## ZrRh5Si (P4/mmm), neutral Rh_Si, 28-atom supercell, elemental reference states
SCAN+rVV10 results
remark: doubtful: it includes the strain energy of another functional's geometry
defect formation enthalpy ΔHf: 4.76 eV

## AgCuSnTe3 (P21/m), neutral Te_Sn, 24-atom supercell, elemental reference states
hybrid DFT (HSE06) results
remark: doubtful: it includes the strain energy of another functional's geometry
defect formation enthalpy ΔHf: 0.69 eV

## Zr2Ir3In2 (R-3m), neutral Va_Zr, 28-atom supercell, elemental reference states
DFT (r2SCAN) results
defect formation enthalpy ΔHf: 4.26 eV

## Na4MgSi2Se6 (C2), neutral Se_Na (site 1 of 4), 26-atom supercell, elemental reference states
DFT (LDA) results
remark: doubtful: it includes the strain energy of another functional's geometry
defect formation enthalpy ΔHf: 3.42 eV

## Ba2UCoS6 (Fm-3m), neutral Va_Co, 40-atom supercell, elemental reference states
PET-OMat-S (machine-learned potential) results
defect formation enthalpy ΔHf: 0.99 eV

## ordered TiSnS0.5Se3.5 (P1), neutral Va_Se (site 2 of 5), 36-atom supercell, elemental reference states
DFT (LDA) results
remark: doubtful: it includes the strain energy of another functional's geometry
defect formation enthalpy ΔHf: 0.05 eV

## Sr3Pt4Zn4 (I-42m), neutral C_i, 33-atom supercell, elemental reference states
DFT (r2SCAN) results
remark: doubtful
defect formation enthalpy ΔHf: 2.02 eV

## Hf2InN (P63/mmc), neutral In_i, 32-atom supercell, elemental reference states
hybrid DFT (HSE06) results
remark: doubtful: it includes the strain energy of another functional's geometry
defect formation enthalpy ΔHf: 5.43 eV

## ordered Sn0.5Ge0.5Se0.25Te0.75 (R3m), neutral Va_Se, 32-atom supercell, elemental reference states
DFT (PBEsol) results
defect formation enthalpy ΔHf: 2.32 eV

## Hf4O (Pm-3m), neutral Va_O, in the hafnium-rich limit, using a cell of 40 atoms
DFT (r2SCAN) results
defect formation enthalpy ΔHf: 0.42 eV

## Cd4Zn3S5Te2 (R3m), neutral Va_S (site 1 of 5), 42-atom supercell, elemental reference states
r2SCAN+D4 results
defect formation enthalpy ΔHf: 2.91 eV

## sodium hexafluorobismuthate (NaBiF6) (R-3), neutral Va_Na, 32-atom supercell, elemental reference states
DFT (PBEsol) results
remark: doubtful: it relaxed to a cell whose proportions differ from the given one's by over 8%
defect formation enthalpy ΔHf: 7.62 eV

## CaZnAl (C2/m), neutral O interstitial, 36-atom cell, from the pure elements
vdW-DF2 results
remark: doubtful: it includes the strain energy of another functional's geometry
defect formation enthalpy ΔHf: -4.50 eV

## Ti3AuH3 (Pm-3n), neutral Ti_Au, 28-atom supercell, elemental reference states
PET-MAD-S 1.6 (machine-learned potential) results
defect formation enthalpy ΔHf: 1.36 eV

## AuNiSb (F-43m), neutral B_i, 24-atom supercell, elemental reference states
hybrid DFT (HSE06) results
remark: doubtful: it includes the strain energy of another functional's geometry
defect formation enthalpy ΔHf: 1.86 eV

## CsAgO (I4/mmm), neutral Cu_i, 36-atom supercell, elemental reference states
SevenNet-0 (machine-learned potential) results
defect formation enthalpy ΔHf: 0.80 eV

## Hf4Zr3C7 (R3m), neutral Va_C (site 1 of 7), 42-atom supercell, elemental reference states
DFT (PBEsol) results
defect formation enthalpy ΔHf: 1.10 eV

## TiW2 (Fd-3m), neutral Va_W, in the titanium-rich limit, using a cell of 24 atoms
mBEEF results
remark: doubtful: it includes the strain energy of another functional's geometry
defect formation enthalpy ΔHf: 3.80 eV

## MnSnS4, neutral Sn vacancy in a sheet, 36-atom cell, from the pure elements
hybrid DFT (HSE06) results
defect formation enthalpy ΔHf: 2.94 eV

## In3Ga3PSb5 (Cm), neutral H_i, 36-atom supercell, elemental reference states
DFT (PBEsol) results
remark: doubtful: the k-mesh, or the interpolation on it, may be too coarse
defect formation enthalpy ΔHf: 0.94 eV

## CdZn2Se3 (I-4m2), neutral Zn vacancy, 30-atom cell, from the pure elements
PET-MAD-S 1.6 (machine-learned potential) results
defect formation enthalpy ΔHf: 3.44 eV

## Nb2VWC3 (R3m), neutral Nb interstitial, 28-atom cell, from the pure elements
DFT (PBEsol) results
remark: doubtful: a label or description may not fit the structure that was computed
defect formation enthalpy ΔHf: 4.30 eV

## Hf2AlN MAX phase, neutral N_Al, 32-atom supercell, elemental reference states
DFT (r2SCAN) results
defect formation enthalpy ΔHf: 1.23 eV

## SrMg5Bi4 (P-3m1), neutral Va_Mg (6-fold site), 40-atom supercell, elemental reference states
DFT (PBEsol) results
defect formation enthalpy ΔHf: 1.42 eV

## Ti4Pt3NiGe4 (Amm2), neutral Va_Ge (next to 4 Pt), 24-atom supercell, elemental reference states
DFT (PBEsol) results
defect formation enthalpy ΔHf: 3.79 eV

## Ga2AlP2As (Pmm2), neutral O interstitial, 24-atom cell, from the pure elements
hybrid DFT (HSE06) results
remark: doubtful: it includes the strain energy of another functional's geometry
defect formation enthalpy ΔHf: -1.10 eV

## La5GeSe4 (I4/m), neutral H_i, 30-atom supercell, elemental reference states
DFT (r2SCAN) results
defect formation enthalpy ΔHf: -0.01 eV

## Pd3Al (I4/mcm), neutral Va_Al, in the aluminum-rich limit, using a cell of 32 atoms
rev-vdW-DF2 results
remark: doubtful: it includes the strain energy of another functional's geometry
defect formation enthalpy ΔHf: 3.78 eV

## Ti6N5 (C2/m), neutral Va_N (site 1 of 3), in the nitrogen-rich limit, using a cell of 33 atoms
DFT (r2SCAN) results
defect formation enthalpy ΔHf: 3.74 eV

## W3Si5C8 (Cm), neutral Va_W (site 3 of 3), 32-atom supercell, elemental reference states
DFT (PBEsol) results
defect formation enthalpy ΔHf: 1.72 eV

## Co13Pd (Cm), neutral Va_Co (site 1 of 13), in the palladium-rich limit, using a cell of 42 atoms
hybrid DFT (HSE06) results
remark: doubtful: it includes the strain energy of another functional's geometry
defect formation enthalpy ΔHf: 0.56 eV

## Ca2Pt3CuAs4 (P-4m2), neutral Va_As (site 1 of 3), 30-atom supercell, elemental reference states
DFT (r2SCAN) results
remark: doubtful
defect formation enthalpy ΔHf: 0.63 eV